We ran r²SCAN on AcPa₉O₂₀ in P-1 and found that its net spin moment is 0.3 Bohr magnetons per atom.

When K₃CrPu₂Se₆ in C2/m is calculated with r2SCAN+rVV10, the net spin moment is 1.1 Bohr magnetons per atom.

When CsYbSe2 in P63/mmc is calculated with r2SCAN+rVV10, the net spin moment is 0.0 Bohr magnetons per atom.

When MgNiPd₆ in P4/mmm is calculated with r²SCAN, the net spin moment is 0.3 Bohr magnetons per atom.

We ran r²SCAN on LaSc₂Zn in Immm and found that its net spin moment is 0.0 Bohr magnetons per atom.

When Ti₄Ni₂Pt₃ in C2/m is calculated with r²SCAN, the net spin moment is 0.0 Bohr magnetons per atom.

When Ti₅VPd₄ in P4/mmm is calculated with r²SCAN, the net spin moment is 0.1 Bohr magnetons per atom.

We ran r²SCAN on Sr₂ZnPtO₆ in C2/m and found that its net spin moment is 0.2 Bohr magnetons per atom.